Calculated properties

We ran DFT (r2SCAN) on Mn2SnS4 [Cmmm] and found that its incompressibility is 59 GPa.
When the hafnium zirconium arsenide HfZr3As4 [P3m1, No. 156] is calculated with DFT (r2SCAN), the incompressibility is 128 GPa.
We ran DFT (r2SCAN) on the strontium magnesium germanide SrMg2Ge2 [I4/mmm, No. 139] and found that its incompressibility is 51 GPa.
When Zr2Cu2Si2AsP [P4mm, No. 99] is calculated with DFT (r2SCAN), the incompressibility is 139 GPa.
When LaYCoCu [Amm2] is calculated with DFT (r2SCAN), the incompressibility is 54 GPa.
We ran DFT (r2SCAN) on intermetallic ScMgRh4 [F-43m, No. 216] and found that its incompressibility is 179 GPa.
When the magnesium iron cobalt phosphide MgFeCoP2 [I-4m2, No. 119] is calculated with DFT (r2SCAN), the incompressibility is 170 GPa.
We ran DFT (r2SCAN) on the hafnium titanium oxide Hf7TiO16 [P-1, No. 2] and found that its incompressibility is 203 GPa.
When C2N3S3 [P21/c] is calculated with r2SCAN+rVV10, the incompressibility is 15 GPa.
We ran DFT (r2SCAN) on intermetallic Hf3Zn2Ga4 [C2/m, No. 12] and found that its incompressibility is 127 GPa.
When ZnBeSe2 [P-4m2] is calculated with DFT (r2SCAN), the incompressibility is 72 GPa.
We ran DFT (r2SCAN) on NbNi4Al3 [R-3m] and found that its incompressibility is 184 GPa.
We ran r2SCAN+rVV10 on C24H18Cl4Mn2N12 [P-1, No. 2] and found that its incompressibility is 15 GPa.
We ran r2SCAN+rVV10 on Sc4AsTe4 [C2/m, No. 12] and found that its incompressibility is 55 GPa.
We ran DFT (r2SCAN) on LaYAl2 [Fm-3m] and found that its incompressibility is 58 GPa.
When post-perovskite NaCoF3 is calculated with r2SCAN+U, the incompressibility is 71 GPa.
When beta-NbPt3 is calculated with DFT (r2SCAN), the incompressibility is 272 GPa.
When the copper cadmium aluminum sulfide CuCdAlS3 [Cm, No. 8] is calculated with DFT (r2SCAN), the incompressibility is 76 GPa.
We ran DFT (r2SCAN) on the silver indium antimonide Ag6InSb [P4/mmm, No. 123] and found that its incompressibility is 90 GPa.
When intermetallic Y2Pd3Al9 [C2/c, No. 15] is calculated with DFT (r2SCAN), the incompressibility is 112 GPa.
We ran r2SCAN+rVV10 on the scandium tin selenide Sc2SnSe4 [Fd-3m, No. 227] and found that its incompressibility is 55 GPa.
We ran DFT (r2SCAN) on niobium oxytrifluoride (NbOF3) [P212121, No. 19] and found that its incompressibility is 35 GPa.
When the bismuth copper oxide Bi2Cu3O8 [P21/c, No. 14] is calculated with DFT (r2SCAN), the incompressibility is 84 GPa.
When Ba2Zn2Ga3 [C2/m] is calculated with DFT (r2SCAN), the incompressibility is 37 GPa.